Relaxed structures from a DFT study of these cases:
- a 2-atom Cu cluster on bare IrO2(110)
- a single Cu adatom on bare IrO2(110)
- a 3-atom Cu cluster on bare IrO2(110)
- a 4-atom Cu cluster on bare IrO2(110)
- a 5-atom Cu cluster on bare IrO2(110)
- a 6-atom Cu cluster on bare IrO2(110)

They can include metastable forms and reference structures, such as a clean host or a free molecule. Learned potentials proposed many of the starting structures, and made any amorphous part.

A slab (Cu4Ir36O72), relaxed in PBEsol with the first 36 atoms held:
112
Lattice="11.395 0 0 -4.3741 10.5221 0 0 0 27.2" pbc="T T F"
O 0 0 2
O 8.767 1.754 2
O 6.139 3.507 2
O 3.51 5.261 2
O 0.882 7.015 2
O -1.746 8.768 2
O 2.398 0.748 3.21
Ir 4.383 0.877 3.21
Ir 10.081 0.877 3.21
O 6.369 1.006 3.21
O -0.23 2.501 3.21
Ir 1.755 2.63 3.21
Ir 7.453 2.63 3.21
O 3.741 2.76 3.21
O 8.536 4.255 3.21
Ir -0.873 4.384 3.21
Ir 4.824 4.384 3.21
O 1.112 4.514 3.21
O 5.908 6.008 3.21
Ir 2.196 6.138 3.21
Ir 7.894 6.138 3.21
O -1.516 6.267 3.21
O 3.28 7.762 3.21
Ir -0.432 7.892 3.21
Ir 5.266 7.892 3.21
O 7.251 8.021 3.21
O 0.652 9.516 3.21
Ir -3.06 9.645 3.21
Ir 2.638 9.645 3.21
O 4.623 9.775 3.21
O 0 0 4.419
O 8.767 1.754 4.419
O 6.139 3.507 4.419
O 3.51 5.261 4.419
O 0.882 7.015 4.419
O -1.746 8.768 4.419
O 4.515 1.091 5.136
O 1.903 2.86 5.139
O -0.718 4.608 5.139
O 8.041 6.341 5.136
O 5.412 8.109 5.134
O 2.782 9.864 5.134
Ir 5.738 0.063 6.336
O 2.024 0.192 6.278
Ir 3.106 1.819 6.345
O -0.602 1.944 6.28
O 8.166 3.696 6.278
Ir -2.141 5.32 6.345
O 5.535 5.453 6.279
Ir 6.622 7.076 6.336
O 2.909 7.206 6.289
Ir 3.992 8.829 6.338
O 0.283 8.958 6.279
Ir 0.043 0.064 6.367
O 6.822 1.691 6.441
Ir 8.81 1.818 6.367
Ir 0.482 3.568 6.351
Ir 6.182 3.573 6.368
Ir 3.552 5.324 6.373
Ir 0.924 7.078 6.373
O 7.709 8.702 6.441
Ir -1.702 8.833 6.368
O 5.079 10.458 6.423
O 4.196 3.443 6.453
O 1.567 5.195 6.459
O -1.06 6.95 6.453
O 4.315 0.781 7.55
O 7.832 6.038 7.55
O 5.247 7.845 7.541
O 2.601 9.61 7.541
O 1.691 2.535 7.566
O -0.936 4.288 7.566
O 0.117 0.15 8.328
O 8.86 1.92 8.328
O 6.228 3.665 8.325
O 3.596 5.39 8.33
O 0.968 7.144 8.33
O -1.635 8.912 8.325
O 4.716 9.914 9.337
Ir 4.463 1.027 9.466
Ir 10.17 1.011 9.518
O 6.431 1.16 9.532
Ir 1.839 2.767 9.491
Ir -0.779 4.514 9.491
Ir 2.266 6.242 9.55
Ir 8.002 6.27 9.466
Ir 5.386 8.029 9.511
O 7.37 8.137 9.532
Ir 2.719 9.809 9.511
Ir 7.514 2.782 9.55
O 3.817 2.9 9.557
Ir 4.917 4.537 9.565
O 1.189 4.628 9.583
O -1.416 6.392 9.557
Ir -0.327 8.035 9.565
Ir -2.944 9.76 9.55
O 2.49 0.889 9.655
O -0.141 2.634 9.685
O 8.632 4.394 9.654
O 6.021 6.157 9.663
O 3.369 7.896 9.663
O 0.746 9.677 9.663
O 6.196 3.613 10.724
O 3.604 5.421 10.738
O 0.994 7.162 10.738
O -1.67 8.862 10.724
O 0.017 0.008 10.768
O 8.768 1.772 10.768
Cu 3.655 8.32 11.524
Cu 8.15 0.247 11.668
Cu 5.867 9.374 11.668
Cu 4.327 9.331 13.455

A slab (Cu5Ir36O72), relaxed in r2SCAN+rVV10 with the first 36 atoms held:
113
Lattice="11.395 0 0 -4.3741 10.5221 0 0 0 27.2" pbc="T T F"
O 0 0 2
O 8.767 1.754 2
O 6.139 3.507 2
O 3.51 5.261 2
O 0.882 7.015 2
O -1.746 8.768 2
O 2.398 0.748 3.21
Ir 4.383 0.877 3.21
Ir 10.081 0.877 3.21
O 6.369 1.006 3.21
O -0.23 2.501 3.21
Ir 1.755 2.63 3.21
Ir 7.453 2.63 3.21
O 3.741 2.76 3.21
O 8.536 4.255 3.21
Ir -0.873 4.384 3.21
Ir 4.824 4.384 3.21
O 1.112 4.514 3.21
O 5.908 6.008 3.21
Ir 2.196 6.138 3.21
Ir 7.894 6.138 3.21
O -1.516 6.267 3.21
O 3.28 7.762 3.21
Ir -0.432 7.892 3.21
Ir 5.266 7.892 3.21
O 7.251 8.021 3.21
O 0.652 9.516 3.21
Ir -3.06 9.645 3.21
Ir 2.638 9.645 3.21
O 4.623 9.775 3.21
O 0 0 4.419
O 8.767 1.754 4.419
O 6.139 3.507 4.419
O 3.51 5.261 4.419
O 0.882 7.015 4.419
O -1.746 8.768 4.419
O 4.468 1.035 5.124
O 1.872 2.825 5.131
O -0.739 4.566 5.131
O 8.007 6.277 5.124
O 5.356 8.018 5.118
O 2.719 9.777 5.118
Ir 5.73 0.055 6.328
O 2.015 0.184 6.293
Ir 3.093 1.813 6.347
O -0.607 1.936 6.298
O 8.163 3.685 6.294
Ir -2.142 5.306 6.347
O 5.528 5.444 6.294
Ir 6.618 7.065 6.328
O 2.904 7.199 6.303
Ir 3.987 8.822 6.33
O 0.277 8.948 6.295
Ir 0.035 0.056 6.368
O 6.814 1.681 6.408
Ir 8.805 1.807 6.368
O 4.186 3.433 6.438
Ir 0.477 3.561 6.361
Ir 6.174 3.562 6.36
Ir 3.543 5.316 6.378
O -1.065 6.936 6.438
Ir 0.92 7.066 6.378
O 7.703 8.691 6.408
Ir -1.709 8.822 6.36
O 5.072 10.448 6.398
O 1.56 5.185 6.451
O 4.324 0.799 7.545
O 7.845 6.053 7.544
O 5.292 7.92 7.529
O 2.654 9.681 7.529
O 1.702 2.556 7.59
O -0.922 4.306 7.59
O 0.092 0.142 8.334
O 8.863 1.893 8.334
O 6.217 3.627 8.308
O 3.574 5.361 8.343
O 0.951 7.112 8.343
O -1.665 8.887 8.308
Ir 4.444 1.031 9.448
Ir 8.013 6.253 9.448
O 3.366 7.891 9.448
O 4.708 9.902 9.404
O 6.423 1.16 9.478
Ir 1.828 2.771 9.515
Ir 7.524 2.776 9.543
Ir -0.771 4.506 9.515
Ir 4.927 4.499 9.548
O 6.024 6.117 9.537
Ir -0.365 8.03 9.548
Ir 5.357 8.016 9.496
O 7.372 8.13 9.478
O 0.708 9.664 9.537
Ir -2.953 9.767 9.543
Ir 2.717 9.778 9.496
O 2.471 0.883 9.623
Ir 10.156 0.99 9.561
O 3.81 2.899 9.585
O 8.633 4.375 9.623
Ir 2.292 6.281 9.571
O -1.414 6.384 9.585
O -0.153 2.618 9.684
O 1.203 4.649 9.656
O 6.217 3.621 10.727
O -1.671 8.885 10.727
O 0.036 0.005 10.806
O 8.757 1.789 10.806
O 3.693 5.481 10.814
O 1.015 7.267 10.815
Cu 7.607 0.477 11.598
Cu 4.864 6.79 11.602
Cu 1.774 8.851 11.602
Cu 6.286 8.961 11.598
Cu 4.031 8.887 11.98

A slab (Cu5Ir36O72), relaxed in r2SCAN+rVV10 with the first 36 atoms held:
113
Lattice="11.395 0 0 -4.3741 10.5221 0 0 0 27.2" pbc="T T F"
O 0 0 2
O 8.767 1.754 2
O 6.139 3.507 2
O 3.51 5.261 2
O 0.882 7.015 2
O -1.746 8.768 2
O 2.398 0.748 3.21
Ir 4.383 0.877 3.21
Ir 10.081 0.877 3.21
O 6.369 1.006 3.21
O -0.23 2.501 3.21
Ir 1.755 2.63 3.21
Ir 7.453 2.63 3.21
O 3.741 2.76 3.21
O 8.536 4.255 3.21
Ir -0.873 4.384 3.21
Ir 4.824 4.384 3.21
O 1.112 4.514 3.21
O 5.908 6.008 3.21
Ir 2.196 6.138 3.21
Ir 7.894 6.138 3.21
O -1.516 6.267 3.21
O 3.28 7.762 3.21
Ir -0.432 7.892 3.21
Ir 5.266 7.892 3.21
O 7.251 8.021 3.21
O 0.652 9.516 3.21
Ir -3.06 9.645 3.21
Ir 2.638 9.645 3.21
O 4.623 9.775 3.21
O 0 0 4.419
O 8.767 1.754 4.419
O 6.139 3.507 4.419
O 3.51 5.261 4.419
O 0.882 7.015 4.419
O -1.746 8.768 4.419
O 4.288 0.699 5.122
O 1.651 2.463 5.115
O -0.989 4.223 5.115
O 7.766 5.981 5.122
O 5.122 7.698 5.13
O 2.514 9.439 5.13
O 6.75 1.57 6.29
Ir 3.039 1.697 6.324
O 4.115 3.325 6.287
Ir 0.405 3.454 6.323
O 1.487 5.076 6.295
Ir 9.167 5.211 6.324
O -1.137 6.83 6.287
Ir 6.534 6.97 6.346
O 7.625 8.59 6.29
O 5 10.34 6.296
Ir 1.299 10.463 6.346
O 1.955 0.072 6.412
Ir 8.731 1.699 6.368
O -0.68 1.828 6.402
Ir 6.101 3.453 6.361
O 8.084 3.586 6.413
Ir 3.473 5.208 6.376
O 5.458 5.339 6.439
Ir 0.848 6.961 6.376
Ir -1.782 8.712 6.361
Ir 3.916 8.716 6.361
O 0.206 8.843 6.439
Ir 6.984 10.468 6.368
O 2.832 7.091 6.453
O 4.457 0.971 7.545
O 1.749 2.607 7.518
O -0.893 4.37 7.518
O 7.953 6.242 7.544
O 5.322 7.982 7.59
O 2.699 9.732 7.59
O 8.673 1.621 8.332
O 6.057 3.389 8.312
O 3.443 5.155 8.339
O 0.809 6.911 8.339
O -1.824 8.648 8.312
O 6.934 10.384 8.332
Ir 4.323 0.722 9.448
O -0.31 2.381 9.403
Ir 7.774 6.022 9.448
O 2.346 0.599 9.485
Ir 10.006 0.765 9.546
Ir 1.682 2.493 9.483
Ir 7.353 2.521 9.55
O 3.681 2.606 9.542
O 8.419 4.15 9.485
Ir -0.972 4.264 9.483
O 1.021 4.376 9.45
O -1.635 6.152 9.542
Ir 5.163 7.769 9.51
Ir -3.123 9.511 9.55
Ir 2.564 9.503 9.51
O 6.3 0.873 9.626
Ir 4.748 4.231 9.554
O 5.8 5.887 9.583
Ir 2.098 5.991 9.554
O 3.187 7.623 9.644
Ir -0.543 7.762 9.554
O 7.155 7.906 9.626
O 0.582 9.37 9.583
O 4.547 9.661 9.676
O 6.063 3.391 10.725
O -1.824 8.653 10.725
O 0.019 0.009 10.799
O 8.768 1.774 10.799
O 3.339 4.982 10.807
O 0.69 6.749 10.807
Cu 0.914 1.483 11.617
Cu 9.785 3.167 11.617
Cu 2.33 3.573 11.625
Cu -0.222 5.276 11.625
Cu 0.359 3.384 12.858

A slab (Cu5Ir36O72), relaxed in r2SCAN+rVV10 with the first 36 atoms held:
113
Lattice="11.395 0 0 -4.3741 10.5221 0 0 0 27.2" pbc="T T F"
O 0 0 2
O 8.767 1.754 2
O 6.139 3.507 2
O 3.51 5.261 2
O 0.882 7.015 2
O -1.746 8.768 2
O 2.398 0.748 3.21
Ir 4.383 0.877 3.21
Ir 10.081 0.877 3.21
O 6.369 1.006 3.21
O -0.23 2.501 3.21
Ir 1.755 2.63 3.21
Ir 7.453 2.63 3.21
O 3.741 2.76 3.21
O 8.536 4.255 3.21
Ir -0.873 4.384 3.21
Ir 4.824 4.384 3.21
O 1.112 4.514 3.21
O 5.908 6.008 3.21
Ir 2.196 6.138 3.21
Ir 7.894 6.138 3.21
O -1.516 6.267 3.21
O 3.28 7.762 3.21
Ir -0.432 7.892 3.21
Ir 5.266 7.892 3.21
O 7.251 8.021 3.21
O 0.652 9.516 3.21
Ir -3.06 9.645 3.21
Ir 2.638 9.645 3.21
O 4.623 9.775 3.21
O 0 0 4.419
O 8.767 1.754 4.419
O 6.139 3.507 4.419
O 3.51 5.261 4.419
O 0.882 7.015 4.419
O -1.746 8.768 4.419
O 4.5 1.041 5.115
O 1.862 2.802 5.115
O -0.781 4.56 5.122
O 8.019 6.347 5.131
O 5.41 8.087 5.131
O 2.765 9.798 5.122
Ir 5.738 0.051 6.323
O 2.023 0.185 6.294
Ir 3.106 1.808 6.322
O -0.604 1.936 6.287
Ir 0.472 3.565 6.323
O 8.155 3.692 6.29
Ir -2.163 5.321 6.348
O 5.532 5.444 6.295
O 2.907 7.194 6.289
Ir 3.997 8.814 6.348
O 0.273 8.954 6.287
Ir 0.037 0.052 6.376
O 6.823 1.675 6.414
Ir 8.805 1.808 6.362
O 4.191 3.434 6.402
Ir 6.175 3.562 6.368
O 1.556 5.19 6.413
Ir 3.547 5.316 6.368
O -1.07 6.94 6.44
Ir 0.918 7.071 6.361
Ir 6.615 7.068 6.362
Ir -1.712 8.822 6.376
O 5.073 10.444 6.44
O 7.699 8.692 6.452
O 4.403 0.891 7.516
O 1.761 2.655 7.516
O -0.946 4.287 7.545
O 2.576 9.541 7.545
O 7.834 6.053 7.591
O 5.21 7.804 7.591
O 0.067 0.107 8.34
O 8.848 1.872 8.313
O 6.233 3.641 8.332
O 3.597 5.4 8.332
O 0.961 7.136 8.313
O -1.673 8.871 8.34
O 2.49 0.885 9.445
O 3.82 2.879 9.394
Ir -0.814 4.54 9.448
Ir 2.758 9.759 9.448
Ir 4.483 0.996 9.48
O 6.486 1.109 9.489
O -0.17 2.656 9.549
Ir 1.826 2.769 9.48
Ir 4.898 4.495 9.543
O 1.162 4.661 9.49
Ir 7.966 6.28 9.512
Ir 5.369 8.013 9.512
O 0.772 9.631 9.549
Ir 10.158 1.031 9.556
Ir 7.55 2.737 9.551
O 8.604 4.386 9.624
Ir 2.257 6.269 9.552
O -1.445 6.414 9.58
O 3.375 7.875 9.624
Ir -0.319 8.023 9.556
Ir -2.963 9.792 9.553
O 4.731 9.896 9.58
O 5.985 6.123 9.683
O 7.343 8.159 9.653
O 8.841 1.867 10.728
O 0.958 7.128 10.728
O 0.177 0.282 10.807
O 6.129 3.481 10.798
O 3.489 5.243 10.798
O -1.554 9.04 10.807
Cu 3.694 0.012 11.628
Cu 1.221 1.662 11.628
Cu 5.074 2.122 11.624
Cu 2.638 3.747 11.624
Cu 3.147 1.87 12.938

A slab (Cu5Ir36O72), relaxed in r2SCAN+rVV10 with the first 36 atoms held:
113
Lattice="11.395 0 0 -4.3741 10.5221 0 0 0 27.2" pbc="T T F"
O 0 0 2
O 8.767 1.754 2
O 6.139 3.507 2
O 3.51 5.261 2
O 0.882 7.015 2
O -1.746 8.768 2
O 2.398 0.748 3.21
Ir 4.383 0.877 3.21
Ir 10.081 0.877 3.21
O 6.369 1.006 3.21
O -0.23 2.501 3.21
Ir 1.755 2.63 3.21
Ir 7.453 2.63 3.21
O 3.741 2.76 3.21
O 8.536 4.255 3.21
Ir -0.873 4.384 3.21
Ir 4.824 4.384 3.21
O 1.112 4.514 3.21
O 5.908 6.008 3.21
Ir 2.196 6.138 3.21
Ir 7.894 6.138 3.21
O -1.516 6.267 3.21
O 3.28 7.762 3.21
Ir -0.432 7.892 3.21
Ir 5.266 7.892 3.21
O 7.251 8.021 3.21
O 0.652 9.516 3.21
Ir -3.06 9.645 3.21
Ir 2.638 9.645 3.21
O 4.623 9.775 3.21
O 0 0 4.419
O 8.767 1.754 4.419
O 6.139 3.507 4.419
O 3.51 5.261 4.419
O 0.882 7.015 4.419
O -1.746 8.768 4.419
O 4.29 0.699 5.122
O 1.652 2.464 5.114
O -0.988 4.224 5.114
O 7.765 5.983 5.122
O 5.119 7.693 5.13
O 2.511 9.434 5.13
O 6.749 1.567 6.287
Ir 3.037 1.694 6.322
O 4.113 3.323 6.286
Ir 0.403 3.45 6.322
O 1.486 5.073 6.293
Ir 9.165 5.208 6.322
O -1.139 6.827 6.286
Ir 6.532 6.967 6.347
O 7.623 8.587 6.287
O 4.998 10.336 6.292
Ir 1.298 10.46 6.347
O 1.953 0.069 6.415
Ir 8.729 1.696 6.367
O -0.682 1.825 6.403
Ir 6.099 3.45 6.361
O 8.081 3.584 6.415
Ir 3.472 5.206 6.375
O 5.456 5.337 6.442
Ir 0.846 6.958 6.375
Ir -1.783 8.71 6.361
Ir 3.915 8.713 6.362
O 0.205 8.84 6.442
Ir 6.982 10.465 6.367
O 2.831 7.088 6.455
O 4.453 0.969 7.546
O 1.748 2.604 7.515
O -0.895 4.368 7.515
O 7.953 6.238 7.546
O 5.322 7.98 7.592
O 2.698 9.731 7.592
O 8.668 1.615 8.331
O 6.054 3.383 8.313
O 3.441 5.149 8.339
O 0.806 6.907 8.339
O -1.828 8.642 8.313
O 6.931 10.378 8.331
Ir 4.321 0.717 9.448
O -0.313 2.378 9.39
O 1.018 4.372 9.443
Ir 7.77 6.019 9.448
O 2.344 0.596 9.491
Ir 10.004 0.761 9.542
Ir 1.681 2.488 9.479
O 8.417 4.147 9.49
Ir -0.976 4.261 9.479
Ir 5.159 7.765 9.511
Ir 2.562 9.498 9.511
O 6.298 0.87 9.624
Ir 7.352 2.519 9.551
O 3.677 2.6 9.553
Ir 4.744 4.225 9.556
O 5.796 5.882 9.575
Ir 2.096 5.988 9.55
O -1.639 6.147 9.553
O 3.185 7.619 9.649
Ir -0.548 7.756 9.556
O 7.153 7.903 9.624
O 0.578 9.364 9.575
Ir -3.124 9.51 9.551
O 4.543 9.655 9.684
O 6.063 3.392 10.728
O -1.824 8.654 10.728
O 0.019 0.017 10.797
O 8.775 1.778 10.797
O 3.33 4.977 10.806
O 0.689 6.739 10.806
Cu 0.86 1.517 11.622
Cu 9.837 3.13 11.622
Cu 2.27 3.611 11.627
Cu -0.165 5.236 11.627
Cu 0.356 3.38 12.954

A slab (Cu5Ir36O72), relaxed in r2SCAN+rVV10 with the first 36 atoms held:
113
Lattice="11.395 0 0 -4.3741 10.5221 0 0 0 27.2" pbc="T T F"
O 0 0 2
O 8.767 1.754 2
O 6.139 3.507 2
O 3.51 5.261 2
O 0.882 7.015 2
O -1.746 8.768 2
O 2.398 0.748 3.21
Ir 4.383 0.877 3.21
Ir 10.081 0.877 3.21
O 6.369 1.006 3.21
O -0.23 2.501 3.21
Ir 1.755 2.63 3.21
Ir 7.453 2.63 3.21
O 3.741 2.76 3.21
O 8.536 4.255 3.21
Ir -0.873 4.384 3.21
Ir 4.824 4.384 3.21
O 1.112 4.514 3.21
O 5.908 6.008 3.21
Ir 2.196 6.138 3.21
Ir 7.894 6.138 3.21
O -1.516 6.267 3.21
O 3.28 7.762 3.21
Ir -0.432 7.892 3.21
Ir 5.266 7.892 3.21
O 7.251 8.021 3.21
O 0.652 9.516 3.21
Ir -3.06 9.645 3.21
Ir 2.638 9.645 3.21
O 4.623 9.775 3.21
O 0 0 4.419
O 8.767 1.754 4.419
O 6.139 3.507 4.419
O 3.51 5.261 4.419
O 0.882 7.015 4.419
O -1.746 8.768 4.419
O 4.454 0.996 5.135
O 1.842 2.728 5.133
O -0.791 4.457 5.12
O 7.948 6.206 5.114
O 5.296 7.97 5.116
O 2.668 9.738 5.126
O 2.004 0.155 6.325
O -0.622 1.903 6.323
Ir 0.465 3.526 6.349
O 8.141 3.659 6.313
Ir -2.161 5.277 6.316
O 5.51 5.417 6.317
Ir 6.59 7.042 6.315
O 2.884 7.171 6.328
Ir 3.963 8.797 6.33
O 0.256 8.925 6.331
Ir 0.02 0.026 6.372
Ir 5.706 0.033 6.357
O 6.798 1.652 6.415
Ir 3.089 1.779 6.368
Ir 8.786 1.778 6.369
O 4.17 3.405 6.429
Ir 6.155 3.533 6.375
O 1.543 5.154 6.415
Ir 3.526 5.288 6.381
O -1.081 6.908 6.377
Ir 0.903 7.04 6.372
O 7.681 8.666 6.37
Ir -1.726 8.796 6.364
O 5.052 10.419 6.391
O -0.918 4.298 7.535
O 7.895 6.133 7.489
O 5.258 7.903 7.517
O 4.347 0.824 7.604
O 1.714 2.564 7.6
O 2.601 9.599 7.565
O 0.054 0.092 8.34
O 8.816 1.804 8.331
O 6.172 3.538 8.34
O 0.947 7.078 8.341
O -1.67 8.89 8.317
O 3.542 5.318 8.352
O 5.961 6.067 9.405
Ir 7.954 6.185 9.443
O -1.455 6.327 9.35
O 7.3 8.072 9.357
Ir 4.426 0.947 9.533
Ir 1.815 2.68 9.531
O 8.616 4.302 9.509
Ir -0.792 4.433 9.505
Ir -0.392 7.958 9.532
Ir 5.303 7.954 9.501
Ir -3.025 9.698 9.546
Ir 2.668 9.723 9.483
O 4.645 9.844 9.53
Ir 10.108 0.938 9.584
O 6.41 1.084 9.605
Ir 7.529 2.694 9.566
Ir 4.884 4.454 9.559
O 1.187 4.556 9.618
Ir 2.241 6.196 9.599
O 3.3 7.845 9.615
O 2.44 0.796 9.703
O -0.176 2.556 9.685
O 3.794 2.828 9.659
O 0.693 9.582 9.681
O 8.802 1.808 10.751
O 6.297 3.726 10.814
O 3.672 5.448 10.833
O 0.8 6.962 10.822
O -1.799 8.686 10.79
O 6.98 10.421 10.817
Cu 7.238 5.236 11.614
Cu -0.637 5.924 11.565
Cu 4.892 6.77 11.624
Cu -2.85 7.263 11.609
Cu 6.207 8.83 11.616

A slab (Cu5Ir36O72), relaxed in r2SCAN+rVV10 with the first 36 atoms held:
113
Lattice="11.395 0 0 -4.3741 10.5221 0 0 0 27.2" pbc="T T F"
O 0 0 2
O 8.767 1.754 2
O 6.139 3.507 2
O 3.51 5.261 2
O 0.882 7.015 2
O -1.746 8.768 2
O 2.398 0.748 3.21
Ir 4.383 0.877 3.21
Ir 10.081 0.877 3.21
O 6.369 1.006 3.21
O -0.23 2.501 3.21
Ir 1.755 2.63 3.21
Ir 7.453 2.63 3.21
O 3.741 2.76 3.21
O 8.536 4.255 3.21
Ir -0.873 4.384 3.21
Ir 4.824 4.384 3.21
O 1.112 4.514 3.21
O 5.908 6.008 3.21
Ir 2.196 6.138 3.21
Ir 7.894 6.138 3.21
O -1.516 6.267 3.21
O 3.28 7.762 3.21
Ir -0.432 7.892 3.21
Ir 5.266 7.892 3.21
O 7.251 8.021 3.21
O 0.652 9.516 3.21
Ir -3.06 9.645 3.21
Ir 2.638 9.645 3.21
O 4.623 9.775 3.21
O 0 0 4.419
O 8.767 1.754 4.419
O 6.139 3.507 4.419
O 3.51 5.261 4.419
O 0.882 7.015 4.419
O -1.746 8.768 4.419
O 4.398 0.872 5.117
O 1.753 2.636 5.114
O -0.893 4.401 5.119
O 7.882 6.152 5.135
O 5.276 7.892 5.135
O 2.66 9.636 5.126
Ir 5.7 0 6.328
O 1.985 0.129 6.345
Ir 3.074 1.752 6.316
O -0.646 1.885 6.345
O 4.155 3.381 6.347
Ir 0.432 3.515 6.315
O 1.522 5.136 6.347
Ir 9.204 5.265 6.348
Ir 11.393 -0.001 6.372
O 6.781 1.626 6.361
Ir 8.764 1.756 6.369
Ir 6.139 3.511 6.378
O 8.122 3.641 6.369
Ir 3.512 5.265 6.372
O 5.496 5.393 6.377
O -1.106 6.888 6.372
Ir 0.88 7.019 6.369
Ir 6.581 7.016 6.37
O 2.869 7.145 6.371
O 7.663 8.64 6.382
Ir -1.748 8.768 6.378
Ir 3.961 8.764 6.355
O 0.239 8.899 6.358
O 5.036 10.393 6.375
O 4.39 0.873 7.514
O 1.749 2.635 7.494
O -0.876 4.384 7.53
O 7.895 6.134 7.604
O 5.265 7.888 7.602
O 2.638 9.64 7.558
O 8.747 1.756 8.332
O 6.159 3.535 8.347
O 3.526 5.304 8.334
O 0.876 7.037 8.332
O -1.761 8.743 8.347
O 6.99 10.495 8.334
O 2.382 0.765 9.371
O -0.277 2.522 9.431
Ir 1.719 2.658 9.442
O 3.722 2.773 9.37
O 1.079 4.554 9.43
Ir 4.377 0.885 9.493
Ir -0.923 4.421 9.53
Ir 4.812 4.383 9.55
Ir 7.873 6.155 9.544
Ir 5.268 7.894 9.532
Ir 2.65 9.641 9.474
Ir 10.066 0.904 9.559
O 6.38 0.994 9.551
Ir 7.456 2.621 9.589
Ir 2.169 6.147 9.559
O 3.281 7.759 9.633
Ir -0.418 7.897 9.589
O 0.671 9.515 9.553
Ir -3.06 9.663 9.55
O 4.63 9.78 9.632
O 8.514 4.271 9.684
O 5.896 6.008 9.686
O -1.536 6.286 9.684
O 7.25 8.038 9.685
O 0.096 0.15 10.803
O 8.786 1.774 10.753
O 6.02 3.374 10.821
O 3.412 5.12 10.802
O 0.874 6.993 10.753
O -1.665 8.934 10.821
Cu 1.264 1.478 11.623
Cu 4.864 2.029 11.622
Cu 2.636 3.532 11.623
Cu -0.867 10.517 11.622
Cu 0.228 3.657 11.654

A slab (Cu5Ir36O72), relaxed in r2SCAN+rVV10 with the first 36 atoms held:
113
Lattice="11.395 0 0 -4.3741 10.5221 0 0 0 27.2" pbc="T T F"
O 0 0 2
O 8.767 1.754 2
O 6.139 3.507 2
O 3.51 5.261 2
O 0.882 7.015 2
O -1.746 8.768 2
O 2.398 0.748 3.21
Ir 4.383 0.877 3.21
Ir 10.081 0.877 3.21
O 6.369 1.006 3.21
O -0.23 2.501 3.21
Ir 1.755 2.63 3.21
Ir 7.453 2.63 3.21
O 3.741 2.76 3.21
O 8.536 4.255 3.21
Ir -0.873 4.384 3.21
Ir 4.824 4.384 3.21
O 1.112 4.514 3.21
O 5.908 6.008 3.21
Ir 2.196 6.138 3.21
Ir 7.894 6.138 3.21
O -1.516 6.267 3.21
O 3.28 7.762 3.21
Ir -0.432 7.892 3.21
Ir 5.266 7.892 3.21
O 7.251 8.021 3.21
O 0.652 9.516 3.21
Ir -3.06 9.645 3.21
Ir 2.638 9.645 3.21
O 4.623 9.775 3.21
O 0 0 4.419
O 8.767 1.754 4.419
O 6.139 3.507 4.419
O 3.51 5.261 4.419
O 0.882 7.015 4.419
O -1.746 8.768 4.419
O 4.511 1.082 5.134
O 1.891 2.802 5.134
O -0.737 4.538 5.118
O 7.988 6.267 5.112
O 5.346 8.045 5.113
O 2.726 9.824 5.125
O 2.022 0.18 6.29
O -0.605 1.93 6.29
Ir 0.483 3.551 6.348
O 8.16 3.686 6.285
Ir -2.141 5.302 6.313
O 5.528 5.444 6.291
Ir 6.606 7.067 6.311
O 2.902 7.197 6.295
Ir 3.976 8.825 6.326
O 0.273 8.951 6.295
Ir 0.037 0.052 6.367
Ir 5.722 0.059 6.355
O 6.815 1.678 6.445
Ir 3.106 1.804 6.367
Ir 8.804 1.805 6.366
Ir 6.173 3.559 6.375
O 1.562 5.179 6.44
Ir 3.544 5.314 6.38
O -1.062 6.933 6.398
Ir 0.921 7.066 6.369
O 7.699 8.692 6.388
Ir -1.709 8.822 6.358
O 5.067 10.446 6.415
O 4.188 3.431 6.461
O -0.917 4.3 7.53
O 7.904 6.144 7.487
O 5.264 7.915 7.512
O 4.325 0.79 7.6
O 1.694 2.531 7.597
O 2.571 9.556 7.563
O 0.088 0.145 8.334
O 8.853 1.862 8.326
O 6.213 3.6 8.337
O 3.581 5.375 8.347
O 0.983 7.129 8.334
O -1.637 8.94 8.308
O -1.413 6.386 9.342
O 7.339 8.131 9.34
O 6.001 6.128 9.402
Ir 7.995 6.245 9.436
Ir 4.465 1.01 9.523
Ir 1.856 2.741 9.524
O 8.656 4.363 9.516
Ir -0.75 4.493 9.5
Ir -0.351 8.017 9.522
Ir 5.341 8.015 9.489
Ir -2.986 9.755 9.536
Ir 2.707 9.787 9.475
O 4.683 9.905 9.514
Ir 10.147 0.996 9.575
O 6.447 1.147 9.587
Ir 7.57 2.757 9.562
O 3.834 2.888 9.646
Ir 4.924 4.516 9.553
O 1.229 4.614 9.608
Ir 2.281 6.257 9.59
O 3.341 7.906 9.613
O 2.478 0.854 9.691
O -0.138 2.615 9.682
O 0.731 9.641 9.667
O 8.841 1.865 10.743
O 6.336 3.793 10.809
O 3.712 5.509 10.825
O 0.84 7.023 10.811
O -1.757 8.744 10.78
O 7.019 10.473 10.806
Cu 7.251 5.324 11.606
Cu -0.577 5.965 11.555
Cu 4.939 6.827 11.612
Cu -2.79 7.314 11.594
Cu 6.263 8.87 11.599
